Simulation summary

PBEsol+D3(BJ) predicts that a neutral In vacancy defect (VIn) in InGaP2 [P3m1, trigonal] (36-atom cell, from the pure elements) (remark: doubtful: it includes the strain energy of another functional's geometry) has an energy of formation of 4.1 eV.
SevenNet-l3i5 (machine-learned potential) gives CSiO4 [P321] a formation energy of -1.6 eV atom⁻¹.
PBE predicts that the SnGeSeTe (11-20) surface [R3m, rhombohedral] (8.4 Å film) (remark: doubtful: it includes the strain energy of another functional's geometry) has a surface energy σ of 0.2 J m⁻².
PET-MAD-S 1.6 (machine-learned potential) gives the cubic Ag2O (111) surface (8.2 Å film) a surface energy σ of 0.7 J m⁻².
MACE-MPA-0 (machine-learned potential) predicts that Mg2CdZnO4 [P3m1] has a C44 of 28.87 GPa, a Poisson's ratio (Hill) of 0.351, a polycrystalline longitudinal sound velocity of 5.739 km/s, a transverse wave speed c_T in a polycrystalline solid of 2.746 km/s and a Debye temperature Θ_D from the average sound velocity of 387.8 K.
PBE predicts that the (001) surface of diamond-cubic Ge [Fd-3m] (14.4 Å film, hydrogen-capped) has an electron affinity of 4.0 eV.
SevenNet-0 (machine-learned potential) predicts that the (11-20) surface of MgCdZnO3 [P3m1] (4.7 Å film) has a surface energy σ of 1.2 J m⁻².
HSE06 predicts that a substitutional S impurity (SSe) in Se [P3121, trigonal] (1 in 27) has a theoretical maximum bandgap in the neighbourhood of the Fermi energy of 1.121 eV and a theoretical energy gap between occupied and unoccupied states of 1.121 eV. When undoped Se (grey (trigonal), P3121) is measured, the band gap is 1.8 eV.
PBEsol predicts that a (110) film of HfRu (about 11 Å thick, with Nb for the outermost Hf) has a mean nearest-neighbour distance of 2.688 angstrom, a separation of the outermost nuclei along the surface normal of 8.998 angstrom and a separation between a replacement atom and the closest atom in the rest of the thin film of 2.713 angstrom.
PBE+D3(BJ) predicts that a sheet of TlGaSSe [P3m1, trigonal] (1 layer) (remark: doubtful) has an ionisation energy of 5.0 eV.
PBE predicts that ZrCuSiAs [P4/nmm, tetragonal] has a near-Fermi-level density of states (DOS, window half-width ≈ 0.4 eV) of 0.199 states/eV per atom.
PBEsol gives the MgCd4SSe4 (100) surface [Imm2, orthorhombic] (4.3 Å film) a surface energy σ of 0.3 J m⁻².
SevenNet-l3i5 (machine-learned potential) gives NaAlGe [P4/nmm, tetragonal] a formation energy of -0.2 eV atom⁻¹.
LDA predicts that Sc2GaBAl4N8 [I-4m2, tetragonal] has a conduction-band effective mass of 0.82 m₀.
PBEsol predicts that a neutral O vacancy defect (VO) in rock-salt EuO (32-atom cell) has a mean outward NN displacement Δr around the defect of 0.069 angstrom and a maximum host-atom displacement Δr_max of 0.069 angstrom.
PET-OMat-S (machine-learned potential) gives ZrTiNi8As4 [Cmmm] an average volume per atom of 13 Å^3/atom.